First-principles data

Calculations on a Zn atom (bonded to 4 O at 1.99 to 2.05 Å) in amorphous In-Ga-Zn oxide (In:Ga:Zn = 1:1:4) (defect-free, quenched sample 6) with HSE06 on r²SCAN geometries (remark: such values missed their lab check; a learned potential made the glass) yield a ⁶⁷Zn NQCC (C_Q) of 34.8 MHz.
With HSE06 ΔSCF on r²SCAN geometries, we obtain for Ca on Zr's site next to interstitial F in monoclinic ZrO2 in P21/c (charge -3, atom: F with 2 Zr at 2.23 to 2.24 Å, 7 O at 2.38 to 2.75 Å and 1 Ca at 2.47 Å, part of the defect) (remark: such values missed their lab check, which had only other elements) a F 1s core-level binding energy shift relative to substitutional F on the O site in charge state +1 of -2.41 eV.
With optB88-vdW//rev-vdW-DF2, we obtain for atomic hydrogen on the aluminum/nickel-terminated (110) face of NiAl precovered with nickel at 22.4 atoms/nm² (0.94 nm² surface supercell) (remark: the same calculation in rev-vdW-DF2 missed its lab check on clean surfaces) a formation energy w.r.t. H2 gas of -0.54 eV and an adsorption energy penalty vs. the clean surface (positive = weaker binding) of -0.29 eV.
With optB86b-vdW on r²SCAN geometries, we obtain for Rh on C's site in WC in P-6m2 (rich limits set by the pure elements or spontaneous vacancies, ignoring other compounds) (remark: not checked against measurements) a solution energy of Rh under W-rich conditions, relative to bulk Rh of 6.92 eV and a solution energy of Rh under C-rich conditions, relative to bulk Rh of 7.41 eV.
With r²SCAN molecular dynamics, we obtain for one impact of a neutral 25 eV C atom on pristine monoclinic HfO2(-111) (normal incidence (θ = 0°), target point 0.1 Å from the highest Hf atom, passing 1.69 Å from O at top level and 0.10 Å from Hf 0.9 Å beneath the top, slab held at 0 K) (remark: not checked against measurements; one trajectory, not a mean) a number of ruptured slab bonds left unhealed between the remaining atoms after relaxation of 0.00.
Calculations on an ordered monolayer of the carboxylic acid C3H6O2 (R-COOH → RCOO* + ½ H2, R = ethyl) on clean Al(111) (coverage 4.84 molecules nm⁻², 1 per surface cell) with BEEF-vdW on rev-vdW-DF2 geometries (remark: not checked against measurements) yield a work function of the unfunctionalized surface of 4.32 eV.
With CCSD(T)//ωB97X-D3(BJ), we obtain for the homogeneous gas reaction SnCl2 + SiCl2 → Sn(SiCl3)Cl (bond insertion) an enthalpy change from reactants to products at 298 K of -105.4 kJ mol⁻¹.
Calculations on the aqueous equilibrium [Co(H3SiO4)(H2O)5]²⁺ + H3SiO4⁻ ⇌ [Co(H3SiO4)2(H2O)4]⁺ + H2O (ligand, in any protonation state: silicate) with PBE0-D3(BJ)/SMD//B3LYP-D4 with 12 explicit outer waters (remark: the same calculation in ωB97M-V/SMD missed its lab check; the method's mean absolute error on like measurements is 3.3 log units) yield a log10 of the association constant at 25 °C of 4.9.
Calculations on an In atom (bonded to 4 O; 2.97 Å from the defect) at an O vacancy (charge +2; the missing O was bonded to 3 In; nearest metals In at 1.9 Å, In at 2.1 Å, In at 3.0 Å, In at 3.6 Å and In at 3.7 Å) in amorphous In-Zn oxide (In:Zn = 5:1) with LAK on r²SCAN geometries (remark: such values missed their lab check, which had only other elements; a learned potential made the glass; includes a lasting rearrangement of the glass) yield a ¹¹⁵In C_Q of -184 MHz.
Calculations on a Ga atom (bonded to 5 O; 2.57 Å from the defect) at interstitial H (charge +1; as a hydroxyl; nearest metals Zn at 2.3 Å, Ga at 2.6 Å, Ga at 2.6 Å, Zn at 2.6 Å and Zn at 2.7 Å) in a-Ga-Zn-O (cation ratio Ga:Zn = 1:1) with LAK on r²SCAN geometries (remark: such values missed their lab check; a learned potential made the glass) yield a ⁷¹Ga quadrupolar coupling constant C_Q of 14.3 MHz.
Calculations on a supported Nb_3 cluster on a single layer of MoTe2 (lowest-energy structure found, unreacted with the surface) with DFT (PBEsol) (remark: the same calculation in r2SCAN+rVV10 missed its lab check; rests on an intact structure that is metastable against reacting with the surface) yield an energy released per atom when isolated adatoms aggregate into the cluster (positive if exothermic) of 1.94 eV and an E_(N−1) + E_1 − E_N (adsorbed clusters and isolated adatom) of 3.53 eV.
With RPBE//r²SCAN+rVV10, we obtain for the ligand transfer O* + NbCl5 → O-NbCl4* + Cl*, which hands Cl to a top Ga atom (originally bonded to 3 O) on bare (010) surface of β-Ga2O3 (surface unit cell of 1.37 nm²) (remark: not checked against measurements; a barrierless path may exist; a higher saddle may lie on the way; the surface is metastable, as it has a lower form) an E_a from the adsorbed state of 0.06 eV and a ΔE_TS (relative to the separated reactants) of -1.34 eV.
With optB88-vdW on rev-vdW-DF2 geometries, we obtain for an ordered monolayer of the thiol C18H38S (R-SH → RS* + H*, R = octadecyl, H* on a surface anion) on clean alpha-Al2O3 (0001) (coverage 3.41 molecules nm⁻², 2 per surface cell) (remark: this kind of calculation missed its lab check; such changes were mostly too negative) a work function change upon coating (vacuum level shift, no band bending) of 0.99 eV.
With PBE0-D3(BJ)//ωB97X-D3(BJ), we obtain for the gas-phase dissociative ionization e⁻ + CoEt(CO)4 → CoEt(CO)3 + CO⁺ + 2 e⁻ (remark: not checked against measurements) an E_th (thermochemical, 0 K) of 15.00 eV.
With HISS, we obtain for Si on Ga's site with added H near the interface of Al2O3 on Al0.25Ga0.75N(0001) (at a depth of 3.4 Å in Al0.25Ga0.75N, measured from interface 1 between its Ga face (0001) and Al2O3) (remark: one site in one model; shallow levels aren't counted; the passivant doesn't stay bonded at the defect) a q(E_F = E_VBM), Al0.25Ga0.75N of 2 e and a thermodynamically stable charge state at E_F = E_CBM in Al0.25Ga0.75N of 0.00 e.
With r²SCAN+rVV10, we obtain for a supported Cu_2 cluster on bare IrO2(110) (lowest-energy structure found, unreacted with the surface) (remark: this method missed its lab check; the thin slab distorts) a per-atom energy with the bulk metal as zero of 0.34 eV and an average energy per atom needed to remove all atoms of the cluster from the surface to vacuum as free atoms of 3.79 eV.
With HSE06 ΔSCF on r²SCAN geometries, we obtain for an O atom (neighbours Ga at 2.00 Å (which has 4 O), In at 2.15 Å (5 O), In at 2.24 Å (6 O), In at 2.39 Å (6 O); 2.19 Å from the defect) at an O vacancy (charge +2; the missing O was bonded to 1 In and 3 Ga; nearest metals Ga at 2.2 Å, Ga at 2.3 Å, Ga at 2.3 Å, In at 2.7 Å and Ga at 3.0 Å) in a-In-Ga-O (cation ratio In:Ga = 1:1) (remark: not checked against measurements; a learned potential made the glass; without the cell's charged background, about 0.2 eV higher per unit of positive charge) an E_B(O 1s) − ⟨E_B(O 1s, defect-free film)⟩ of 0.24 eV.
Calculations on Al3Sc in Pm-3m (L12 structure, in shear on (111) along [-1-12], other stresses relaxed) with RPBE (remark: the same calculation in r2SCAN missed its lab check; in r2SCAN an instability sets in before the peak) yield an ideal shear strength (first maximum of the true stress) of 10.6 GPa.
With harmonic transition-state theory on rev-vdW-DF2, we obtain for the reaction N2O* → N2* + O* on Mo(110) precovered with 4.5 N(CH3)2 per nm² (1.12 nm² cell) (remark: this method missed its lab check on clean surfaces' barriers; an adsorbed state may be short-lived; it may split as it lands; the barrier may be far too high, as the path may not begin at the reactant's lowest pose; the barrier may be far too high, as the top wasn't joined to the reactant; no saddle, as the path falls straight to the products) a base-10 logarithm of the forward reaction rate constant in s⁻¹ at 200 °C of 9.8, a base-10 logarithm of the forward reaction rate constant in s⁻¹ at 300 °C of 10.3 and a base-10 logarithm of the forward reaction rate constant in s⁻¹ at 400 °C of 10.6.
With transition-state theory with Eckart tunneling on ωB97M-V//ωB97X-D3(BJ), we obtain for Co(tmeda)Cl2 + O → Co(CH3N(CH2)CH2CH2N(CH3)CH3)Cl2 + OH in the gas phase (tmeda: tetramethylethylenediamine) (remark: not checked against measurements; a far lower saddle may exist; overstated, as the saddle lies below the reactants; the pair may be trapped as a complex) a base-10 logarithm of the bimolecular rate constant in cm³/(molecule·s) at 100 °C for the quartet pathway in the high-pressure limit of -9.3, a base-10 logarithm of the bimolecular rate constant in cm³/(molecule·s) at 200 °C for the quartet pathway in the high-pressure limit of -9.4, a base-10 logarithm of the bimolecular rate constant in cm³/(molecule·s) at 300 °C for the quartet pathway in the high-pressure limit of -9.8 and a base-10 logarithm of the bimolecular rate constant in cm³/(molecule·s) at 400 °C for the quartet pathway in the high-pressure limit of -10.2.
With DD-r²SCAN, we obtain for Te on P's site next to Zn on Ga's site in zinc-blende GaP in F-43m (in its lowest form at each charge) (remark: not checked against measurements) a relaxation volume of the defect with charge 0 of 14.1 Å³, a biaxial strain coefficient of the formation energy, (001) plane, tensile strain positive, charge state q = 0 of -92 meV/%, a strain sensitivity of the defect formation energy under [110] uniaxial tensile stress, signed minimum over orientations (q = 0) of -48 meV/% and a rate of change of the formation energy with uniaxial-stress tensile strain along [110], q = 0, highest value over orientations of -42 meV/%.
Calculations on perovskite-phase BaZrO3 with 1 zinc substituted for zirconium and 1 oxygen vacancy for every 8 formula units (Cm symmetry, lowest in energy of the configurations tested, zero-stress cell, axes a_pc ≤ b_pc ≤ c_pc, single domain at constant strain and 0 K) with DFT (PBEsol) (remark: not checked against measurements; the cell is polar, so this may be a frozen ferroelectric's response) yield a dielectric constant along c between fields of ±1 MV/cm of 49.4, a ΔP_c at 1 MV/cm (E ∥ c, stiffer sense) of 4.23 μC/cm², a stored energy per unit volume at 1 MV/cm applied along c in the stiffer sense of 2.09 J/cm³, a polarization change ΔP from 0 to 1 MV/cm along the softer of the ±c directions of 4.35 μC/cm² and a volumetric energy density stored on charging to 1 MV/cm along c with the softer bias polarity of 2.16 J/cm³.
Calculations on a surface Rh atom (bonded to 9 Rh, and to C of the adsorbate; 0.1 Å above the adsorbate-free surface's top heavy atom; one of 2 alike) beside intact adsorbed HfCp(NMe2)3 on clean Rh(111) (areal coverage of 1.01 per square nanometer) with RPBE ΔSCF on r²SCAN+rVV10 geometries (remark: its lab check passed, but had no case like this; partly dissociated, with a bond stretched by over 18%) yield an E_B(Rh 3d5/2) (E_F = 0, calibrated to one experimental line) of 306.81 eV and a Rh 3d5/2 CLS relative to the substrate component of -0.41 eV.
With r²SCAN+rVV10, we obtain for t-HfO2 (space group P42/nmc) co-doped with 12.5% Y and 6.25% Ti on cation sites plus 3.12% compensating V_O per O site (fully relaxed, single Hf26Y4Ti2O62 SQS) (remark: this method missed its lab check; the polar phase is strongly distorted; the tetragonal cell is distorted, and is tetragonal only on average) a relative energy (polar Pca2_1 phase = 0) of -19.3 meV per formula unit.
With DFT (r2SCAN), we obtain for theta-phase CuAl2, (112)[1-10] symmetric tilt GB, Ge on Al site (Γ = 1/0.83 atoms/nm²) (remark: not checked against measurements; the fracture surfaces are metastable) a Rice-Wang embrittlement energy per solute atom, signed negative for embrittlers and positive for cohesion enhancers, solute not redistributed after cleavage of -0.43 eV, a change in the Griffith work of interfacial separation due to the solute (solute left at the site where cleavage finds it) of -0.08 J m-2 and an E_seg^FS (substitutional in bulk CuAl2 → as-cleaved surface site, negative = bound) of -0.47 eV.
Calculations on the reaction of SiH(CH3)3 with HBr to form SiHBr(CH3)2 and CH4 in the gas phase with ωB97M-V//ωB97X-D3(BJ) yield an enthalpy change from reactants to products at 298 K of -103.9 kJ mol⁻¹, a reaction free energy ΔG at 100 °C and 1 bar of -105.0 kJ mol⁻¹, a reaction free energy ΔG at 200 °C and 1 bar of -105.1 kJ mol⁻¹, a reaction free energy ΔG at 300 °C and 1 bar of -105.0 kJ mol⁻¹ and a reaction free energy ΔG at 400 °C and 1 bar of -104.7 kJ mol⁻¹.
With HISS + transition-state theory with a kT/h prefactor, we obtain for a threefold-coordinated Si atom with one dangling bond and three O neighbours, near the interface between SiO2 and Si0.75Ge0.25(110) strained to the Si lattice (4.3 Å into the amorphous SiO2 from interface 2, total charge 0, reaction: Si-F + H2O → Si-OH + HF) (remark: one path at one site in one model; not checked against measurements) a lg(k_f/s⁻¹), ZPE-corrected, at 125 °C of -3.2, a lg(k_f/s⁻¹), ZPE-corrected, at 400 °C of 3.6, a log10 of the ZPE-corrected reverse rate constant in s⁻¹ at 125 °C of 3.4 and a log10 of the ZPE-corrected reverse rate constant in s⁻¹ at 400 °C of 7.5.
With RPBE on r²SCAN geometries, we obtain for vacancy-mediated nickel diffusion in SiTi in #62 (replacing silicon, paired with a silicon vacancy, with b < c < a) (remark: not checked against measurements; an upper bound; activation energies built on it missed their lab check) a migration energy along [010] of 2.64 eV, an upper bound on the migration barrier for three-dimensional diffusion of 2.71 eV and a peak energy of the highest impurity–vacancy exchange step, measured from the most strongly bound impurity–vacancy pair of 1.10 eV.
Calculations on the F_i–S_O center in low quartz (O2Si) (charge +1, C1 symmetry, atom: the defect's F, with 1 S, 7 O and 4 Si as neighbours) with RPBE at r²SCAN's lattice yield a largest wavenumber from the one-atom partial Hessian (rest of the lattice frozen) of 626 cm-1.
With BEEF-vdW on rescaled rev-vdW-DF2 geometries, we obtain for Rh on one Si site 4.5 Å below the Si-terminated hexagonal MoSi2(10-11) surface (remark: the same calculation in rev-vdW-DF2 missed its lab check on pure metals) a substitution energy of Rh for Si relative to bulk Rh and bulk Si of 1.47 eV.
With HSE06 at r²SCAN's lattice, we obtain for the Si_As–O_As center in AsGa (charge 0, Cs symmetry, local vibrational mode: the 2nd highest of 6) an ω_harm (64-site cell, 1 k-point) of 400 cm-1.
With ωB97M-V//ωB97X-D3(BJ), we obtain for gaseous NbCl4(NEtMe) (name: tetrachloro(ethylmethylamido)niobium) (remark: not checked against measurements) an IE_v of 9.70 eV, a vertical EA of 2.38 eV, an AEA of 2.78 eV and a vertical photodetachment energy of the anion of 3.09 eV.